| compound | system | method | remark | (0/−1) acceptor level below the conduction band [eV] | (−1/−2) double acceptor level below the conduction band [eV] | (0/−1) acceptor level above the valence band [eV] | (−1/−2) double acceptor level above the valence band [eV] |
|---|---|---|---|---|---|---|---|
| O interstitial in low-density amorphous InGaZnO4 (5.53 g/cm³) | at a site where it rests at charge 0 as a peroxide ion, with O bonded to Zn at 2.06 Å, Ga at 2.23 Å, In at 2.43 Å, and O bonded to Zn at 2.03 Å, In at 2.19 Å | DD-PBE0 | a learned potential made the glass; not checked against measurements, and a related check on crystals missed; a single hole may be bound too weakly; one site in one model | 1.45 | 1.33 | 2.33 | 2.44 |